Calculated properties

Formula & Symmetry & System & Method & Remark & Typical La–La nearest-neighbor distance [angstrom] & Typical distance d(La–Si) to the closest Si atom [angstrom] & Typical Si–Si nearest-neighbor distance [angstrom] \\
\hline
tetragonal LaSi2 & I4_1/amd & silicon atoms randomly occupying lanthanum lattice sites, defect-to-lattice-site ratio 6.2:100, corresponding to 19% of the lanthanum positions & DFT-PBEsol & many defects may have changed form on relaxing; not fully relaxed & 4.03 & 3.09 & 2.35 \\